Computed values

RPBE//r2SCAN+rVV10 run on initially bare Cu(100), after adsorbing 1.0 N per nm², removal of one surface atom as Cu(g), 1.01 nm² cell (remark: not checked against measurements; an upper bound) finished: minimum removal energy over the sites sampled, any ligands coming from the surface = 3.64 eV
RPBE//r2SCAN+rVV10 run on partially F-substituted Si(100)-(2×1):H (one H per dimer atom, 6.8 H nm⁻² exchanged for F), removal of one surface atom as SiF2(g), 1.18 nm² cell (remark: not checked against measurements; an upper bound) finished: minimum removal energy over the sites sampled, any ligands coming from the surface = 3.71 eV
RPBE//r2SCAN+rVV10 run on Cl-covered Pd(110) at a coverage of 14.0 Cl atoms/nm², starting from the clean surface, removal of one surface atom as Pd(g), 0.86 nm² cell (remark: not checked against measurements; a rebuilt layer, which a real surface needn't reach; an upper bound; its electronic state is in doubt; r2SCAN+rVV10's magnetism here may be an artefact) finished: minimum removal energy over the sites sampled, any ligands coming from the surface = 3.53 eV
RPBE//r2SCAN+rVV10 run on initially bare MgO(100), after replacing 5.7 O per nm² by 2 Cl each, removal of one surface atom as MgCl2(g), 1.41 nm² cell (remark: not checked against measurements; a rebuilt layer, which a real surface needn't reach; an upper bound) finished: minimum removal energy over the sites sampled, any ligands coming from the surface = 1.68 eV
RPBE//r2SCAN+rVV10 run on initially bare Ge(100), with buckled dimers (p(2×2)), after adsorbing 0.8 HF per nm², removal of one surface atom as GeF(g), 1.28 nm² cell (remark: not checked against measurements; an upper bound) finished: minimum removal energy over the sites sampled, any ligands coming from the surface = 3.41 eV
rev-vdW-DF2//r2SCAN+rVV10 run on 4H-SiC(0001), with one H on each top Si atom, after adsorbing 4.1 HF per nm², removal of one surface atom as CF4(g), 0.98 nm² cell (remark: not checked against measurements; a rebuilt layer, which a real surface needn't reach; an upper bound; on the hexagonally stacked one of this polytype's two terraces) finished: minimum removal energy over the sites sampled, any ligands coming from the surface = 10.20 eV
rev-vdW-DF2//r2SCAN+rVV10 run on TiN(111), with a full layer of O in the places of the next N, after adsorbing 12.9 Cl per nm², removal of one surface atom as TiCl4(g), 0.93 nm² cell (remark: not checked against measurements; a rebuilt layer, which a real surface needn't reach; an upper bound) finished: minimum removal energy over the sites sampled, any ligands coming from the surface = 0.52 eV
HSE06//r2SCAN+rVV10 run on initially bare Si0.5Ge0.5(100), with buckled dimers (p(2×2)), after adsorbing 13.1 Br per nm², removal of one surface atom as GeBr4(g), 1.23 nm² cell (remark: not checked against measurements; a rebuilt layer, which a real surface needn't reach; an upper bound; one random arrangement of the alloy) finished: minimum removal energy over the sites sampled, any ligands coming from the surface = 0.68 eV
rev-vdW-DF2//r2SCAN+rVV10 run on anatase-phase TiO2(101) slab, bare at the start, after O → 2 Cl replacement at 2.6 O sites per nm², removal of one surface atom as TiCl4(g), 1.16 nm² cell (remark: not checked against measurements; an upper bound) finished: minimum removal energy over the sites sampled, any ligands coming from the surface = 5.36 eV
RPBE//r2SCAN+rVV10 run on β-Si3N4(0001) with 6.0 F and 6.0 NH per nm², after adsorbing 0.7 HF per nm², removal of one surface atom as NH3(g), 1.50 nm² cell (remark: not checked against measurements; an upper bound) finished: minimum removal energy over the sites sampled, any ligands coming from the surface = 5.64 eV
RPBE//r2SCAN+rVV10 run on OH-terminated a-InGaZnO4 with 3.4 HCl/nm² adsorbed (rearranged structure), removal of one surface atom as H2O(g), 1.16 nm² cell (remark: not checked against measurements; a rebuilt layer, which a real surface needn't reach; an upper bound; one patch of a glass that a learned potential made) finished: minimum removal energy over the sites sampled, any ligands coming from the surface = 0.68 eV
rev-vdW-DF2//r2SCAN+rVV10 run on InP(110) surface carrying 2.7 adsorbed hydrogen atoms per nm², with no adsorbates beforehand, removal of one surface atom as InH3(g), 1.47 nm² cell (remark: not checked against measurements; an upper bound) finished: minimum removal energy over the sites sampled, any ligands coming from the surface = 3.23 eV
r2SCAN+rVV10 run on rearranged form of amorphous HfO2 with F, after adsorbing 3.3 HF per nm², removal of one surface atom as H2O(g), 1.20 nm² cell (remark: not checked against measurements; a rebuilt layer, which a real surface needn't reach; an upper bound; one patch of a glass that a learned potential made) finished: minimum removal energy over the sites sampled, any ligands coming from the surface = 1.52 eV
HSE06//r2SCAN+rVV10 run on fluorinated monoclinic ZrO2(001), with 7.5 bridging F per nm², after adsorbing 3.7 HF per nm², removal of one surface atom as H2O(g), 1.07 nm² cell (remark: not checked against measurements; an upper bound) finished: minimum removal energy over the sites sampled, any ligands coming from the surface = 1.94 eV
rev-vdW-DF2//r2SCAN+rVV10 run on F-covered Mo(110) at a coverage of 21.5 F atoms/nm², starting from the clean surface, removal of one surface atom as MoF5(g), 0.84 nm² cell (remark: not checked against measurements; a rebuilt layer, which a real surface needn't reach; an upper bound) finished: minimum removal energy over the sites sampled, any ligands coming from the surface = 0.77 eV
r2SCAN+rVV10 run on F-covered Al(110) at a coverage of 17.8 F atoms/nm², starting from the clean surface, removal of one surface atom as AlF3(g), 0.90 nm² cell (remark: not checked against measurements; a rebuilt layer, which a real surface needn't reach; an upper bound) finished: minimum removal energy over the sites sampled, any ligands coming from the surface = 4.24 eV
RPBE//r2SCAN+rVV10 run on GaN(0001) with 75% of the surface Ga atoms terminated by OH and 25% by H2O, after adsorption of 1.0 HF/nm², removal of one surface atom as NH3(g), 1.05 nm² cell (remark: not checked against measurements; an upper bound; the polar slab has an unscreened field; the starting surface has a lower form) finished: minimum removal energy over the sites sampled, any ligands coming from the surface = 0.74 eV
HSE06//r2SCAN+rVV10 run on HF/hydroxylated β-Ga2O3(010) (HF coverage 0.7 nm⁻², initial terminal OH 5.8 nm⁻², initial bridging OH 5.8 nm⁻²), removal of one surface atom as H2O(g), 1.37 nm² cell (remark: not checked against measurements; an upper bound) finished: minimum removal energy over the sites sampled, any ligands coming from the surface = 0.68 eV
RPBE//r2SCAN+rVV10 run on Br-covered Au(100) at a coverage of 8.9 Br atoms/nm², starting from the clean surface, removal of one surface atom as AuBr(g), 1.34 nm² cell (remark: not checked against measurements; a rebuilt layer, which a real surface needn't reach; an upper bound) finished: minimum removal energy over the sites sampled, any ligands coming from the surface = 0.83 eV
RPBE//r2SCAN+rVV10 run on AlN(10-10), with one F on each top Al and one H on each top N, after adsorbing 4.3 HF per nm², removal of one surface atom as NH3(g), 0.93 nm² cell (remark: not checked against measurements; a rebuilt layer, which a real surface needn't reach; an upper bound) finished: minimum removal energy over the sites sampled, any ligands coming from the surface = 1.20 eV
RPBE//r2SCAN+rVV10 run on rearranged form of bare C54-TiSi2(001), after adsorbing 7.7 Cl per nm², removal of one surface atom as TiCl(g), 1.57 nm² cell (remark: not checked against measurements; a rebuilt layer, which a real surface needn't reach; an upper bound) finished: minimum removal energy over the sites sampled, any ligands coming from the surface = 5.01 eV
r2SCAN+rVV10 run on otherwise bare In2O3(111) slab in the bixbyite structure carrying 5.1 adsorbed HF per nm², removal of one surface atom as H2O(g), 1.78 nm² cell (remark: not checked against measurements; a rebuilt layer, which a real surface needn't reach; an upper bound) finished: minimum removal energy over the sites sampled, any ligands coming from the surface = 1.19 eV
rev-vdW-DF2//r2SCAN+rVV10 run on F-covered W(110) at a coverage of 28.3 F atoms/nm², starting from the clean surface, removal of one surface atom as WF4(g), 0.85 nm² cell (remark: not checked against measurements; a rebuilt layer, which a real surface needn't reach; an upper bound) finished: minimum removal energy over the sites sampled, any ligands coming from the surface = 3.57 eV
HSE06//r2SCAN+rVV10 run on fluorinated wurtzite-phase ZnO(10-10) in a rearranged configuration carrying F, with O atoms replaced at an areal density of 0.7 nm⁻², each by 2 F, removal of one surface atom as ZnF2(g), 1.34 nm² cell (remark: not checked against measurements; a rebuilt layer, which a real surface needn't reach; an upper bound) finished: minimum removal energy over the sites sampled, any ligands coming from the surface = 2.68 eV